PtSnZn (space group F-43m)
functional: DFT-r2SCAN
calculated band gap: 0.00 eV

KMgAs (space group P4/nmm), (001) surface
functional: HSE06, as a correction to r2SCAN+rVV10
ionisation energy by HSE06: 2.26 eV
electron affinity by HSE06 at the most stable face: -0.03 eV